MgNi6AsP3 [Amm2, no. 38] was studied in MACE-MPA-0 (machine-learned potential), where its heat of formation equals -0.5 eV atom⁻¹.
Within PET-MAD-S 1.6+D3(BJ) (machine-learned potential), a 2D form of Ga2Se5 [C2/m, no. 12] (1 layer) is found to have a heat of formation of -0.4 eV atom⁻¹.
CsPdBr3 [C2/c, no. 15] was studied in LDA (remark: doubtful: it includes the strain energy of another functional's geometry), where its heat of formation equals -1.2 eV atom⁻¹.
MgZn3S2Se2 [Pm] was studied in WC, where its heat of formation equals -0.9 eV atom⁻¹.
Within SevenNet-l3i5 (machine-learned potential), SrMgSn [Pnma, no. 62] is found to have a heat of formation of -0.6 eV atom⁻¹.
Hf2TaMoSi2 [Pmc21] was studied in PBEsol, where its heat of formation equals -0.8 eV atom⁻¹.
Within optB88-vdW, cubic rubidium hexabromostannate(IV) (remark: doubtful: it includes the strain energy of another functional's geometry) is found to have a heat of formation of -1.5 eV atom⁻¹.
Ca2Fe2Ge2N [C2/m] was studied in r2SCAN, where its heat of formation equals -0.5 eV atom⁻¹.
Within vdW-DF-cx, Pb2ZnO2Cl2 [C2/m, no. 12] (remark: doubtful: it includes the strain energy of another functional's geometry) is found to have a heat of formation of -1.4 eV atom⁻¹.
Mn2CuCoSe4 [P-42m, no. 111] was studied in MACE-MPA-0 (machine-learned potential), where its heat of formation equals -0.3 eV atom⁻¹.
Within rVV10, Nb2WSe2S4 [Cm, no. 8] is found to have a heat of formation of -0.9 eV atom⁻¹.
Ta2Nb2CN3 [P-3m1, no. 164] was studied in r²SCAN+SOC, where its heat of formation equals -1.0 eV atom⁻¹.
Cd2Hg3S2Se3 [Cm, no. 8] was studied in r2SCAN, where its heat of formation equals -0.4 eV atom⁻¹.
Within vdW-DF2, Ti4FeRu3Al8 [P-43m, no. 215] is found to have a heat of formation of -0.5 eV atom⁻¹.
PdNiTe [Pnma, no. 62] was studied in HSE06 (remark: doubtful: it includes the strain energy of another functional's geometry), where its heat of formation equals -0.4 eV atom⁻¹.
Ta2Re3W2 [Cm, no. 8] was studied in PET-OMAD-S (machine-learned potential), where its heat of formation equals -0.1 eV atom⁻¹.
Within r²SCAN+D4, BiSbSe3 [Pmn21] (remark: doubtful: it includes the strain energy of another functional's geometry) is found to have a heat of formation of -0.4 eV atom⁻¹.
Mg2HgS3 [Fdd2] was studied in PBEsol+D3 (remark: doubtful: it includes the strain energy of another functional's geometry), where its heat of formation equals -1.1 eV atom⁻¹.
TaTi3V4Si4 [I4mm] was studied in MS1 (remark: doubtful: it includes the strain energy of another functional's geometry), where its heat of formation equals -0.6 eV atom⁻¹.
HfTi5V2N4 [Pm, no. 6] was studied in rVV10 (remark: doubtful: it includes the strain energy of another functional's geometry), where its heat of formation equals -1.2 eV atom⁻¹.
Au7Ag2In2 [C2/m, no. 12] was studied in r2SCAN, where its heat of formation equals -0.1 eV atom⁻¹.
Pt3Cu4 [R3, no. 146] was studied in PBEsol, where its heat of formation equals -0.1 eV atom⁻¹.
Cd6S2Se3Te [P31m, no. 157] was studied in HSE06, where its heat of formation equals -0.7 eV atom⁻¹.
ZrSn2S2Se4 [C2/m, no. 12] was studied in r²SCAN+D3(BJ), where its heat of formation equals -0.8 eV atom⁻¹.
Cd3Zn2S2Se3 [R3m, no. 160] was studied in HSE06, where its heat of formation equals -0.8 eV atom⁻¹.
Pb2Sn2Te3S [P4/mmm, no. 123] was studied in SevenNet-0 (machine-learned potential), where its heat of formation equals -0.3 eV atom⁻¹.
Within SCAN+rVV10, IrAgPtNiAl4 [Amm2] (remark: doubtful: it includes the strain energy of another functional's geometry) is found to have a heat of formation of -0.8 eV atom⁻¹.
Au6GeBi2 [P-3m1, no. 164] was studied in HSE06 (remark: doubtful: it includes the strain energy of another functional's geometry), where its heat of formation equals 0.1 eV atom⁻¹.
Within PBEsol, Sc4CSn2 [I4/mmm, no. 139] is found to have a heat of formation of -0.8 eV atom⁻¹.
Ba2SrReO6 [C2/m, no. 12] was studied in r2SCAN, where its heat of formation equals -2.7 eV atom⁻¹.
Within PET-OMat-S (machine-learned potential), Ti12Al3CdP2 [P-6, no. 174] is found to have a heat of formation of -0.5 eV atom⁻¹.
Within r2SCAN, Li2ZnHfS4 [P-42m, no. 111] is found to have a heat of formation of -1.4 eV atom⁻¹.